Simulation summary

Experimentally, MnAu (body-centred tetragonal, c/a < 1, P4/mmm) has an ordered moment of 4.2 μB (for Mn). At the DFT-PBEsol level, B2 MnAu (Pm-3m, #221) shows a density of electronic states g(E) within roughly 0.4 eV on either side of the Fermi level of 0.581 states/eV per atom and a highest spin magnetic moment among all atomic sites of 3.824 Bohr magnetons.